Phosphorus at an interstitial site (P_{i}) in ordered AlSb0.5As0.5 (P-4m2) (an ordered alloy) was studied in G0W0 from r²SCAN + r²SCAN+rVV10 relaxation energies (remark: a lower state may be missing; spin-orbit coupling matters here, and is left out; not converged with the cell's size; not checked against measurements), where its (0/+) charge transition level above the VBM equals 0.55 eV and its (-/0) charge transition level above the VBM equals 0.87 eV. Within r²SCAN with HSE06 band edges, a fluorine dopant on a phosphorus site (F_{P}) in ordered In0.5Al0.5P (P-4m2) is found to have a (0/2+) charge transition level above the VBM of 0.64 eV and a (0/2+) charge transition level below the CBM of 1.62 eV. A lithium dopant on a molybdenum site (Li_{Mo}) in rhombohedral molybdenum(IV) sulfide was studied in G0W0 from r²SCAN + r²SCAN+rVV10 relaxation energies (remark: a charge may not be stable; an unsure finite-size correction; not converged with the cell's size; not checked against measurements), where its (3-/2-) charge transition level above the VBM equals 1.44 eV. Within HSE, Ti on Al's site in wurtzite AlN (P63mc) (net spin 0 μB at charge +1 and 1 μB at charge 0) is found to have a (0/+) charge transition level above the VBM of 3.55 eV and a (0/+) charge transition level below the CBM of 2.04 eV. Within DD-r²SCAN, Mn on Ga's site next to a vacancy of Ga in wurtzite GaN (P63mc) (in its lowest form at each charge) (remark: the spin is unsure; not checked against measurements) is found to have a (-/0) charge transition level above the VBM of 1.74 eV, a pressure coefficient of the (0/-1) transition level relative to the valence band maximum of -4 meV/GPa and a ∂(E_CBM − ε(0/-1))/∂P of 41 meV/GPa. Within HSE, a rhenium dopant on a zinc site (Re_{Zn}) in ordered Mg0.125Zn0.875Se (F-43m) (an ordered alloy, on the 4b site with 4 Se neighbours at a mean 2.47 Å) (remark: spin-orbit coupling matters here, and is left out; less sure for a partly filled d or f shell; the host's gap may be too narrow) is found to have a (+/2+) charge transition level above the VBM of 0.54 eV, a (+/2+) charge transition level below the CBM of 1.95 eV, a (0/+) charge transition level above the VBM of 1.48 eV and a (0/+) charge transition level below the CBM of 1.02 eV. Interstitial W in stibnite Sb2S3 (Pnma) was studied in DD-RSH-CAM (remark: a lower state may be missing; spin-orbit coupling matters here, and is left out; less sure for a partly filled d or f shell; this method missed its lab check), where its (3+/5+) charge transition level above the VBM equals 0.77 eV, its (3+/5+) charge transition level below the CBM equals 1.04 eV, its (2-/-) charge transition level above the VBM equals 1.43 eV and its (2-/-) charge transition level below the CBM equals 0.38 eV. A vacancy of O next to a vacancy of O in alpha-Al2O3 (R-3c) (net spin 1 μB at charge +1 and 0 μB at charge 0) was studied in HSE, where its (0/+) charge transition level above the VBM equals 4.32 eV and its (0/+) charge transition level below the CBM equals 3.80 eV. Within r²SCAN, the sulfur-aluminum pair (S_{Si}–Al_{Si}) in diamond cubic elemental silicon (in its lowest form at each charge) is found to have a (0/+) charge transition level above the VBM of 0.57 eV, a pressure coefficient of the (+1/0) transition level relative to the valence band maximum of 4 meV/GPa and a ∂(E_CBM − ε(+1/0))/∂P of -22 meV/GPa. Within DD-RSH-CAM, a tungsten dopant on a zinc site (W_{Zn}) in cubic zinc(II) sulfide (remark: spin-orbit coupling matters here, and is left out; less sure for a partly filled d or f shell) is found to have a (+/2+) charge transition level above the VBM of 1.85 eV, a (+/2+) charge transition level below the CBM of 2.25 eV, a (0/+) charge transition level above the VBM of 2.81 eV, a (0/+) charge transition level below the CBM of 1.29 eV, a (-/0) charge transition level above the VBM of 3.68 eV and a (-/0) charge transition level below the CBM of 0.42 eV. A cerium dopant on a magnesium site (Ce_{Mg}) in ordered Mg0.5Zn0.5O (Pmc2_1) (an ordered alloy) was studied in HSE (remark: less sure for a partly filled d or f shell; the host's gap may be too narrow; not checked against measurements), where its (+/2+) charge transition level above the VBM equals 1.83 eV and its (+/2+) charge transition level below the CBM equals 2.04 eV. Within r²SCAN+rVV10 with HSE06 band edges, nickel at an interstitial site (Ni_{i}) in zinc-blende indium(III) antimonide (F-43m) (remark: an unsure finite-size correction; a lower state may be missing; spin-orbit coupling matters here, and is left out; less sure for a partly filled d or f shell; this method missed its lab check) is found to have a (0/+) charge transition level above the VBM of 0.28 eV and a (0/+) charge transition level below the CBM of 0.08 eV. The nitrogen-titanium pair (N_{i}–Ti_{Hf}) in monoclinic hafnium dioxide (P2_1/c) (net spin 0 μB at charge +1 and 1 μB at charge 0, in a metastable form at charge 0) was studied in HSE (remark: one charge is never the lowest (negative U)), where its (0/+) charge transition level above the VBM equals 3.58 eV and its (0/+) charge transition level below the CBM equals 2.14 eV. An yttrium dopant on a titanium site (Y_{Ti}) in anatase (titania) was studied in HSE (remark: the host's gap is unsure; not checked against measurements), where its (+/2+) charge transition level above the VBM equals 0.88 eV, its (+/2+) charge transition level below the CBM equals 2.79 eV, its (-/+) charge transition level above the VBM equals 1.11 eV and its (-/+) charge transition level below the CBM equals 2.57 eV. Within DD-r²SCAN, the nitrogen-aluminum pair (N_{O}–Al_{Si}) in sinoite (disilicon dinitride oxide) (in its lowest form at each charge) (remark: the pair may not be bound; not checked against measurements) is found to have a (-/0) charge transition level above the VBM of 2.36 eV, a pressure coefficient of the (0/-1) transition level relative to the valence band maximum of 6 meV/GPa and a ∂(E_CBM − ε(0/-1))/∂P of 57 meV/GPa. Within HISS, the hydrogen-silicon pair (H_{i}–Si_{N}) in β-trisilicon tetranitride (P6_3/m) (on the N site with 3 Si neighbours at a mean 1.74 Å, net spin 1 μB at charge -1 and 0 μB at charge -2, in a metastable form at charge -2) (remark: one charge is never the lowest (negative U); the pair isn't bound at some charges; this method missed its lab check) is found to have a (2-/-) charge transition level above the VBM of 5.19 eV and a (2-/-) charge transition level below the CBM of 1.44 eV.